Calculated properties

[r²SCAN] Heusler Ni2TiGa in Fm-3m: unscreened plasma energy of free electrons = 4.02 eV, lowest plasmon = 16.02 eV, sunlight absorbed by an opaque piece = 48 %, daylight through a 10 nm film = 21 %, mean interband ε2 from 800 to 2500 nm = 25
[r²SCAN] orthorhombic Sc3CuZn2 in Cmmm: unscreened plasma energy of free electrons = 4.75 eV, least unscreened plasma energy over polarisations = 4.68 eV, lowest plasmon = 13.17 eV, sunlight absorbed by an opaque piece = 48 %, daylight through a 10 nm film = 34 %, width of hyperbolic range = 0.00 eV
[r²SCAN] rhombohedral In2AsSe in R-3m: unscreened plasma energy of free electrons = 5.86 eV, least unscreened plasma energy over polarisations = 5.49 eV, lowest plasmon = 14.74 eV, sunlight absorbed by an opaque piece = 46 %, daylight through a 10 nm film = 36 %, width of hyperbolic range = 0.00 eV
[r2SCAN+rVV10] Y4BiTeSe2 in P2/m: unscreened plasma energy of free electrons = 3.48 eV, least unscreened plasma energy over polarisations = 2.83 eV, lowest plasmon = 15.73 eV, sunlight absorbed by an opaque piece = 54 %, daylight through a 10 nm film = 54 %, width of hyperbolic range = 0.44 eV